DFT results

Task: estimate the PBE+D3(BJ) result for HfSe2 [Pa-3].
Answer: bulk modulus K 93 GPa